crystal	case	theory	remark	result
a regular Si-Si bond with added F near the interface of SiO2 on Si(001) (model 3)	1.6 Å into the Si from interface 1	HISS	one site in one model; the passivant doesn't stay bonded at the defect; the defect moves or rebonds away from this site; not checked against measurements	energy of passivation with F2 molecules as the source or sink of atoms (EF midway between the Si VBM and CBM, negative if exothermic) -3.82 eV; HF passivation energy E_pass with 1/2 H2 evolved (EF = Ev + Eg/2 of Si, exothermic if negative) -0.78 eV
Si4O5N2 on Si(001)	Si dangling bond (backed by three Si, a centre of the Pb family) with added F near the interface, 0.9 Å into the Si from interface 1	HISS	one site in one model; the site was built around H, so may be tight; a lower structure may be missing; not checked against measurements	energy of passivation with F2 molecules as the source or sink of atoms (EF midway between the Si VBM and CBM, negative if exothermic) -4.56 eV; HF passivation energy E_pass with 1/2 H2 evolved (EF = Ev + Eg/2 of Si, exothermic if negative) -1.52 eV
O vacancy with added F near the interface of SiO2 on the polar faces of 4H-SiC	a-SiO2, 0.9 Å from interface 1 with the Si-terminated (0001) face of 4H-SiC	HISS	one site in one model; not checked against measurements	ΔEr for passivation at EF = (Ec + Ev)/2 of 4H-SiC (atoms exchanged with F2 molecules, negative = exothermic) -4.80 eV; passivation reaction energy (negative if exothermic) from HF, releasing 1/2 H2 (Fermi level at mid-gap of 4H-SiC) -1.76 eV
F-decorated O vacancy near the interface of amorphous Al2O3 on amorphous InGaZnO4	in the amorphous Al2O3, 2.0 Å away from interface 2	HISS	one site in one model; a lower structure may be missing; not checked against measurements	E_reaction (passivation, F2 reservoir) at EF = E_midgap of amorphous InGaZnO4, negative for exothermic -3.34 eV; passivation reaction energy with HF as source and 1/2 H2 as by-product, EF at mid-gap of amorphous InGaZnO4 (negative if exothermic) -0.30 eV
Sn in place of Ga with additional F near the interface of amorphous SiO2 atop amorphous InGaZnO4 in model 2	in the amorphous InGaZnO4, 6.3 Å away from interface 1	r²SCAN	one site in one model; includes a wider rearrangement of the stack; not checked against measurements	E_reaction (passivation, F2 reservoir) at EF = E_midgap of amorphous InGaZnO4, negative for exothermic -2.43 eV; passivation reaction energy with HF as source and 1/2 H2 as by-product, EF at mid-gap of amorphous InGaZnO4 (negative if exothermic) 0.39 eV
oxygen vacancy with 2 incorporated fluorine atoms near the interface of amorphous Al2O3 on amorphous InGaZn4O7	in the amorphous InGaZn4O7, 6.4 Å away from interface 1	r²SCAN	one site in one model; a lower structure may be missing; not checked against measurements	E_reaction (passivation, F2 reservoir) at EF = E_midgap of amorphous InGaZn4O7, negative for exothermic -6.79 eV; passivation reaction energy ΔE (reactants 2 HF, product H2, negative if exothermic), EF at amorphous InGaZn4O7 midgap -1.15 eV
an O vacancy with added 2 F near the interface of amorphous Al2O3 on amorphous In3GaZn2O8	2.6 Å into the amorphous In3GaZn2O8 from interface 1	HSE	one site in one model; the defect moves or rebonds away from this site; a lower structure may be missing; not checked against measurements	E_reaction (passivation, F2 reservoir) at EF = E_midgap of amorphous In3GaZn2O8, negative for exothermic -5.48 eV; passivation reaction energy ΔE (reactants 2 HF, product H2, negative if exothermic), EF at amorphous In3GaZn2O8 midgap 0.33 eV
an O vacancy with added F near the interface of amorphous HfO2 on amorphous InGa3Zn2O8	1.0 Å into the amorphous HfO2 from interface 1	r²SCAN	one site in one model; includes a wider rearrangement of the stack; a lower structure may be missing; not checked against measurements	E_reaction (passivation, F2 reservoir) at EF = E_midgap of amorphous InGa3Zn2O8, negative for exothermic -3.24 eV; passivation reaction energy with HF as source and 1/2 H2 as by-product, EF at mid-gap of amorphous InGa3Zn2O8 (negative if exothermic) -0.42 eV
an O vacancy with added 2 F near the interface of amorphous HfO2 on amorphous InGaZn4O7	6.7 Å into the amorphous InGaZn4O7 from interface 1	HISS	one site in one model; a lower structure may be missing; a nearby site is lower; a lower state of another sort isn't counted; not checked against measurements	E_reaction (passivation, F2 reservoir) at EF = E_midgap of amorphous InGaZn4O7, negative for exothermic -4.37 eV; passivation reaction energy ΔE (reactants 2 HF, product H2, negative if exothermic), EF at amorphous InGaZn4O7 midgap 1.71 eV
Si dangling bond with two Si back bonds and one O back bond near the Si(001)/HfO2 interface after F addition	0.6 Å above the lower Si(001)/HfO2 interface, in the Si, interface 2	HISS	one site in one model; the site was built around H, so may be tight; a lower structure may be missing; not checked against measurements	energy of passivation with F2 molecules as the source or sink of atoms (EF midway between the Si VBM and CBM, negative if exothermic) -5.65 eV; HF passivation energy E_pass with 1/2 H2 evolved (EF = Ev + Eg/2 of Si, exothermic if negative) -2.61 eV
a Si dangling bond (backed by two Ge and one Si) with added F near the interface of HfO2/SiO2 on Si0.75Ge0.25(001) strained to Si	0.6 Å into the Si0.75Ge0.25 from interface 4, the lower (001) face of Si0.75Ge0.25 against SiO2	HSE	one site in one model; the site was built around H, so may be tight; a lower structure may be missing; not checked against measurements	ΔE_rxn for passivation at EF = (EC + EV)/2 of Si0.75Ge0.25 (molecular F2 reservoir, negative = exothermic) -4.57 eV; passivation reaction energy (negative if exothermic) from HF, releasing 1/2 H2 (Fermi level at mid-gap of Si0.75Ge0.25) -1.67 eV
near-interface Si dangling bond (Ge, O and Si back bonds) with extra F in HfO2/SiO2/Si0.5Ge0.5(001) (Si0.5Ge0.5 strained to Si)	depth 0.4 Å in Si0.5Ge0.5, interface 4 = lower (001) Si0.5Ge0.5 face meeting SiO2	HISS	one site in one model; the site was built around H, so may be tight; a lower structure may be missing; not checked against measurements	ΔE_rxn for passivation at EF = (EC + EV)/2 of Si0.5Ge0.5 (molecular F2 reservoir, negative = exothermic) -5.71 eV; passivation reaction energy (negative if exothermic) from HF, releasing 1/2 H2 (Fermi level at mid-gap of Si0.5Ge0.5) -2.67 eV
Ga dangling bond (backed by three N) with added F near the interface of SiO2 on the polar faces of GaN	0.7 Å deep in GaN, interface 1, Ga-face (0001) GaN/SiO2	HISS	one site in one model; the site was built around H, so may be tight; a lower structure may be missing; not checked against measurements	ΔE_rxn for passivation at EF = (EC + EV)/2 of GaN (molecular F2 reservoir, negative = exothermic) -3.29 eV; passivation reaction energy (negative if exothermic) from HF, releasing 1/2 H2 (Fermi level at mid-gap of GaN) -0.25 eV